{"formula": "irarsite (IrAsS)", "sg": "P213", "xc": "HSE", "calculated bandgap energy [eV]": 2.4}